Calculated properties

intermetallic SrHg3 (space group P6_3/mmc), substitutional Ba on the Sr site (BaSr), 1 in every 6 substituted by r2SCAN+rVV10 (remark: doubtful: it includes the strain energy of another functional's geometry) → ΔE_sub -0.06 eV
Ba2LaRuO6 (barium lanthanum ruthenium oxide) (space group R-3), substitutional Rb on the Ba site (RbBa), 1 in every 6 substituted by HSE06 (remark: not the ground state; doubtful: it includes the strain energy of another functional's geometry) → ΔE_sub 4.59 eV
Y2Sn3Sb (yttrium tin antimonide) (space group I4_1/amd), substitutional In on the Sn site (InSn) (12-fold site), 1 in every 12 substituted by LDA (remark: doubtful: it includes the strain energy of another functional's geometry) → ΔE_sub 0.36 eV
hexagonal gallium telluride (space group P6_3/mmc), substitutional Nb on the Ga site (NbGa), 1 in every 16 substituted by r²SCAN (remark: doubtful: it includes the strain energy of another functional's geometry) → ΔE_sub 2.54 eV